DFT-r2SCAN predicts that orthorhombic Fe₂CoAl in Immm has an elongation of the equilibrium shape of 1.001, a flatness of the equilibrium shape of 1.01, a share of the equilibrium shape on its main form of face of 41 %, a mean surface energy of the equilibrium shape of 2.35 J/m², a formation energy of a 5 nm particle of -0.022 eV per atom and a sphericity of the equilibrium shape of 0.96.
DFT-r2SCAN gives Ni5Al6 in Immm an elongation of the equilibrium shape of 1.02, a flatness of the equilibrium shape of 1.01, a mean surface energy of the equilibrium shape of 1.792 J/m², a formation energy of a 5 nm particle of -0.457 eV per atom and a sphericity of the equilibrium shape of 0.93.
DFT-r2SCAN gives trigonal Zr₆O in P3̄1m an elongation of the equilibrium shape of 1, a flatness of the equilibrium shape of 1.02, a share of the equilibrium shape on its main form of face of 30 %, a mean surface energy of the equilibrium shape of 1.793 J/m², a formation energy of a 5 nm particle of -0.572 eV per atom and a sphericity of the equilibrium shape of 0.96.
DFT-r2SCAN predicts that perovskite EuTiO₃ in Pm3̄m has an elongation of the equilibrium shape of 1, a flatness of the equilibrium shape of 1, a mean surface energy of the equilibrium shape of 1.29 J/m², a formation energy of a 5 nm particle of -3.334 eV per atom and a sphericity of the equilibrium shape of 0.97.
r²SCAN+rVV10 predicts that tetragonal MgGa₂SiAs₄ in I4̄2m has an elongation of the equilibrium shape of 1, a flatness of the equilibrium shape of 1.034, a share of the equilibrium shape on its main form of face of 62 %, a mean surface energy of the equilibrium shape of 0.85 J/m², a formation energy of a 5 nm particle of -0.251 eV per atom and a sphericity of the equilibrium shape of 0.92.
r²SCAN+rVV10 predicts that LaAuTl2 in I4/mmm has an elongation of the equilibrium shape of 1, a flatness of the equilibrium shape of 1.09, a share of the equilibrium shape on its main form of face of 29 %, a mean surface energy of the equilibrium shape of 0.932 J/m², a formation energy of a 5 nm particle of -0.361 eV per atom and a sphericity of the equilibrium shape of 0.97.
r²SCAN+rVV10 gives SrIn4 in I4/mmm an elongation of the equilibrium shape of 1.08, a flatness of the equilibrium shape of 1, a share of the equilibrium shape on its main form of face of 56 %, a mean surface energy of the equilibrium shape of 0.604 J/m², a formation energy of a 5 nm particle of -0.267 eV per atom and a sphericity of the equilibrium shape of 0.94.
r²SCAN+rVV10 predicts that Hf4CN3 in R-3m has an elongation of the equilibrium shape of 1, a flatness of the equilibrium shape of 1.02, a mean surface energy of the equilibrium shape of 2.10 J/m², a formation energy of a 5 nm particle of -1.576 eV per atom and a sphericity of the equilibrium shape of 0.84.
DFT-r2SCAN predicts that orthorhombic SrNi₅As₃ in Cmcm has an elongation of the equilibrium shape of 1.02, a flatness of the equilibrium shape of 1.01, a share of the equilibrium shape on its main form of face of 21 %, a mean surface energy of the equilibrium shape of 1.194 J/m², a formation energy of a 5 nm particle of -0.411 eV per atom and a sphericity of the equilibrium shape of 0.95.
DFT-r2SCAN predicts that rhombohedral Zr₃ON in R3̄ has an elongation of the equilibrium shape of 1, a flatness of the equilibrium shape of 1.001, a mean surface energy of the equilibrium shape of 1.84 J/m², a formation energy of a 5 nm particle of -1.743 eV per atom and a sphericity of the equilibrium shape of 0.95.
DFT-r2SCAN gives monoclinic Sc₃Bi₂Te in C2/m an elongation of the equilibrium shape of 1, a flatness of the equilibrium shape of 1, a mean surface energy of the equilibrium shape of 0.44 J/m², a formation energy of a 5 nm particle of -0.893 eV per atom and a sphericity of the equilibrium shape of 0.81.
r²SCAN+rVV10 gives tetragonal ZnBeTe₂ in P4̄m2 an elongation of the equilibrium shape of 1, a flatness of the equilibrium shape of 1.01, a share of the equilibrium shape on its main form of face of 69 %, a mean surface energy of the equilibrium shape of 0.489 J/m², a formation energy of a 5 nm particle of -0.377 eV per atom and a sphericity of the equilibrium shape of 0.90.
DFT-r2SCAN predicts that VCrGeC in P-3m1 has an elongation of the equilibrium shape of 1.17, a flatness of the equilibrium shape of 1, a share of the equilibrium shape on its main form of face of 36 %, a mean surface energy of the equilibrium shape of 1.88 J/m², a formation energy of a 5 nm particle of -0.117 eV per atom and a sphericity of the equilibrium shape of 0.93.
r²SCAN+rVV10 gives tetragonal HgCdTe₂ in P4̄m2 an elongation of the equilibrium shape of 1, a flatness of the equilibrium shape of 1.327, a share of the equilibrium shape on its main form of face of 34 %, a mean surface energy of the equilibrium shape of 0.30 J/m², a formation energy of a 5 nm particle of -0.249 eV per atom and a sphericity of the equilibrium shape of 0.91.
r²SCAN+rVV10 gives Sc3InS in Pnma an elongation of the equilibrium shape of 1.13, a flatness of the equilibrium shape of 1.02, a share of the equilibrium shape on its main form of face of 33 %, a mean surface energy of the equilibrium shape of 1.30 J/m², a formation energy of a 5 nm particle of -0.932 eV per atom and a sphericity of the equilibrium shape of 0.94.
r²SCAN+rVV10 gives hexagonal YGa₂ in P6/mmm an elongation of the equilibrium shape of 1, a flatness of the equilibrium shape of 1.07, a mean surface energy of the equilibrium shape of 1.35 J/m², a formation energy of a 5 nm particle of -0.563 eV per atom and a sphericity of the equilibrium shape of 0.92.
r²SCAN+U predicts that monoclinic K₂MoF₅ in C2/c has an elongation of the equilibrium shape of 1.3, a flatness of the equilibrium shape of 1.289, a share of the equilibrium shape on its main form of face of 38 %, a mean surface energy of the equilibrium shape of 0.35 J/m², a formation energy of a 5 nm particle of -2.921 eV per atom and a sphericity of the equilibrium shape of 0.86.
DFT-r2SCAN gives hexagonal SrSnO₃ in P6₃/mmc an elongation of the equilibrium shape of 1.77, a flatness of the equilibrium shape of 1, a share of the equilibrium shape on its main form of face of 59 %, a mean surface energy of the equilibrium shape of 0.721 J/m², a formation energy of a 5 nm particle of -2.202 eV per atom and a sphericity of the equilibrium shape of 0.89.
DFT-r2SCAN gives α-La₂W₂O₉ an elongation of the equilibrium shape of 1.07, a flatness of the equilibrium shape of 1.22, a share of the equilibrium shape on its main form of face of 19 %, a mean surface energy of the equilibrium shape of 0.68 J/m², a formation energy of a 5 nm particle of -2.957 eV per atom and a sphericity of the equilibrium shape of 0.908.
r²SCAN+rVV10 gives tetragonal Ga₄SnSb₂Se in I4̄2m an elongation of the equilibrium shape of 1.13, a flatness of the equilibrium shape of 1, a share of the equilibrium shape on its main form of face of 40 %, a mean surface energy of the equilibrium shape of 0.68 J/m², a formation energy of a 5 nm particle of -0.080 eV per atom and a sphericity of the equilibrium shape of 0.96.
DFT-r2SCAN predicts that Ti3Al in P63/mmc has an elongation of the equilibrium shape of 1.04, a flatness of the equilibrium shape of 1, a share of the equilibrium shape on its main form of face of 48.5 %, a mean surface energy of the equilibrium shape of 2.18 J/m², a formation energy of a 5 nm particle of -0.016 eV per atom and a sphericity of the equilibrium shape of 0.96.
r²SCAN+rVV10 predicts that orthorhombic Ba₂PtO₃ in Immm has an elongation of the equilibrium shape of 1.12, a flatness of the equilibrium shape of 1.28, a share of the equilibrium shape on its main form of face of 36 %, a mean surface energy of the equilibrium shape of 0.88 J/m², a formation energy of a 5 nm particle of -2.115 eV per atom and a sphericity of the equilibrium shape of 0.878.
DFT-r2SCAN predicts that orthorhombic In₂HfO₅ in Pnma has an elongation of the equilibrium shape of 1.08, a flatness of the equilibrium shape of 1.08, a share of the equilibrium shape on its main form of face of 55 %, a mean surface energy of the equilibrium shape of 0.928 J/m², a formation energy of a 5 nm particle of -2.371 eV per atom and a sphericity of the equilibrium shape of 0.87.
r²SCAN+rVV10 gives triclinic Li₂Se₂ in P1̄ an elongation of the equilibrium shape of 1.17, a flatness of the equilibrium shape of 1.32, a share of the equilibrium shape on its main form of face of 35 %, a mean surface energy of the equilibrium shape of 0.37 J/m², a formation energy of a 5 nm particle of -0.943 eV per atom and a sphericity of the equilibrium shape of 0.872.
r²SCAN+rVV10 predicts that orthorhombic K₂GeAs₂ in Ibam has an elongation of the equilibrium shape of 1.45, a flatness of the equilibrium shape of 1.17, a share of the equilibrium shape on its main form of face of 27 %, a mean surface energy of the equilibrium shape of 0.364 J/m², a formation energy of a 5 nm particle of -0.423 eV per atom and a sphericity of the equilibrium shape of 0.91.
r²SCAN+rVV10 predicts that tetragonal CaLa₅Se₈ in I4̄ has an elongation of the equilibrium shape of 1, a flatness of the equilibrium shape of 1.029, a mean surface energy of the equilibrium shape of 0.80 J/m², a formation energy of a 5 nm particle of -2.171 eV per atom and a sphericity of the equilibrium shape of 0.97.
DFT-r2SCAN gives Mg5Al7O16 in P2/m an elongation of the equilibrium shape of 1, a flatness of the equilibrium shape of 1.04, a mean surface energy of the equilibrium shape of 1.38 J/m², a formation energy of a 5 nm particle of -2.997 eV per atom and a sphericity of the equilibrium shape of 0.88.
r²SCAN+rVV10 predicts that Hf3CuGa3 in C2/m has an elongation of the equilibrium shape of 1.06, a flatness of the equilibrium shape of 1.02, a share of the equilibrium shape on its main form of face of 18.2 %, a mean surface energy of the equilibrium shape of 2.10 J/m², a formation energy of a 5 nm particle of -0.252 eV per atom and a sphericity of the equilibrium shape of 0.95.
r²SCAN+rVV10 gives rhombohedral Y₄GeS₃ in R3̄m an elongation of the equilibrium shape of 1, a flatness of the equilibrium shape of 1.02, a share of the equilibrium shape on its main form of face of 97 %, a mean surface energy of the equilibrium shape of 0.88 J/m², a formation energy of a 5 nm particle of -1.832 eV per atom and a sphericity of the equilibrium shape of 0.81.
DFT-r2SCAN gives Th2S3-type Ti₂O₃ an elongation of the equilibrium shape of 1.069, a flatness of the equilibrium shape of 1.03, a share of the equilibrium shape on its main form of face of 27 %, a mean surface energy of the equilibrium shape of 1.58 J/m², a formation energy of a 5 nm particle of -3.050 eV per atom and a sphericity of the equilibrium shape of 0.94.
r²SCAN+rVV10 predicts that wolframite-type MgWO₄ in P2/c has an elongation of the equilibrium shape of 1.07, a flatness of the equilibrium shape of 1.4, a share of the equilibrium shape on its main form of face of 25 %, a mean surface energy of the equilibrium shape of 1.08 J/m², a formation energy of a 5 nm particle of -2.600 eV per atom and a sphericity of the equilibrium shape of 0.91.
r²SCAN+rVV10 predicts that tetragonal Cu₃SbTe₄ in I4̄2m has an elongation of the equilibrium shape of 1.01, a flatness of the equilibrium shape of 1, a share of the equilibrium shape on its main form of face of 41 %, a mean surface energy of the equilibrium shape of 0.428 J/m², a formation energy of a 5 nm particle of 0.029 eV per atom and a sphericity of the equilibrium shape of 0.95.